{"compound": "rhombohedral La5O4Se2F2", "space_group": "R-3m", "method": "DFT (r2SCAN)", "modulus of elasticity in shear [GPa]": 48, "modulus of elasticity [GPa]": 123}
{"compound": "GaCrSe3", "space_group": "R3m", "method": "hybrid DFT (HSE06)", "calculated minimum vertical gap between the valence and conduction bands [eV]": 1.91}
{"compound": "monoclinic TaS5", "space_group": "P21/m", "method": "r²SCAN+D4", "modulus of elasticity in shear [GPa]": 17, "modulus of elasticity [GPa]": 43}
{"compound": "rhombohedral Ni7Al6Si2", "space_group": "R-3m", "method": "DFT (r2SCAN)", "bulk elastic modulus [GPa]": 170}